Computed values

compound  symmetry  method  calculated band gap [eV]
calcium zinc oxide CaZnO2  P3m1, #156  hybrid DFT (HSE06)  2.99
SnGe5Se2Te4  Cm  AM05  0.41
WMo3S5Se3  Cm, #8  DFT (PBE)  0.76
MgVO3  Cmcm  DFT (PBEsol)  0.89